DFT results

Ni2Ta9S6 (space group P-62m), (10-10) surface; BEEF-vdW, on RPBE's structures; ΔE_ads of H* (DFT, BEEF-vdW): -0.98 eV
Rh3Cs2S6(001) slab (space group No. 12); BEEF-vdW, on RPBE's structures; ΔE_ads of H* (DFT, BEEF-vdW): 0.05 eV; ΔE_ads of S* (DFT, BEEF-vdW): -0.14 eV; hydrogen adsorption energy minus sulfur adsorption energy with the BEEF-vdW functional: 0.19 eV
Pu2Al3Si4 (space group Cmce), (101) surface; BEEF-vdW, on RPBE's structures; ΔE_ads of H* (DFT, BEEF-vdW): -0.27 eV; ΔE_ads of S* (DFT, BEEF-vdW): -2.23 eV; hydrogen adsorption energy minus sulfur adsorption energy with the BEEF-vdW functional: 1.95 eV
ErMoB3 (space group P21/m), (10-1) surface; BEEF-vdW, on RPBE's structures; ΔE_ads of H* (DFT, BEEF-vdW): -1.10 eV; BEEF-vdW adsorption energy of CO: -2.07 eV; BEEF-vdW adsorption energy difference E_ads(H) − E_ads(CO): 0.97 eV
Ti5Sc3N8(01-12) slab (space group No. 166); BEEF-vdW, on RPBE's structures; ΔE_ads of H* (DFT, BEEF-vdW): 0.32 eV
Cu2GeTe3 (space group Imm2), (101) surface; BEEF-vdW, on RPBE's structures (remark: relaxed again to a volume 9% larger than its try's); ΔE_ads of H* (DFT, BEEF-vdW): 0.17 eV
Zr2Se(0001) slab (space group No. 194), slab: large; BEEF-vdW, on RPBE's structures; ΔE_ads of H* (DFT, BEEF-vdW): -0.89 eV
GaBe2Ti2(010) slab (space group No. 65); BEEF-vdW, on RPBE's structures; ΔE_ads of H* (DFT, BEEF-vdW): -0.68 eV; BEEF-vdW adsorption energy of CO: -3.45 eV; BEEF-vdW adsorption energy difference E_ads(H) − E_ads(CO): 2.77 eV
AlZr3(111) slab (space group No. 221), slab: large; BEEF-vdW, on RPBE's structures; ΔE_ads of H* (DFT, BEEF-vdW): -1.08 eV
W2Si(211) slab (space group No. 140), slab: large; BEEF-vdW, on RPBE's structures; ΔE_ads of H* (DFT, BEEF-vdW): -0.76 eV
TaHfN2(010) slab (space group No. 57); BEEF-vdW, on RPBE's structures; ΔE_ads of H* (DFT, BEEF-vdW): -0.77 eV
Hf5Si3 (space group P63/mcm), (0001) surface; BEEF-vdW, on RPBE's structures; ΔE_ads of H* (DFT, BEEF-vdW): -1.38 eV
Sn2Ir(111) slab (space group No. 225); BEEF-vdW, on RPBE's structures; ΔE_ads of H* (DFT, BEEF-vdW): -0.12 eV; BEEF-vdW adsorption energy of CO: -1.20 eV; BEEF-vdW adsorption energy difference E_ads(H) − E_ads(CO): 1.08 eV
Ta4SiTe4(100) slab (space group No. 55); BEEF-vdW, on RPBE's structures; ΔE_ads of H* (DFT, BEEF-vdW): 0.83 eV
TiGeSi(010) slab (space group No. 63); BEEF-vdW, on RPBE's structures; ΔE_ads of H* (DFT, BEEF-vdW): 0.17 eV
half-Heusler CoNbSb(110) slab; BEEF-vdW, on RPBE's structures; ΔE_ads of H* (DFT, BEEF-vdW): -0.52 eV; BEEF-vdW adsorption energy of OH: -1.41 eV; BEEF-vdW adsorption energy difference E_ads(H) − E_ads(OH): 0.88 eV